First-principles data

* tetragonal Sc-Zr-Ru-Zn compound ScZrRuZn [P4mm]: r2SCAN (ρλ)_max (worst transport axis) 14.1 ×10⁻¹⁶ Ω m²